Computed values

monoclinic Sc₃In₃Y₂N₈ (scandium indium yttrium nitride) (Pm, no. 6) | optB88-vdW (remark: doubtful: it includes the strain energy of another functional's geometry) | energy of mixing from Sc3YN4 and In3YN4 in the P21/m structure: 41.34 meV/atom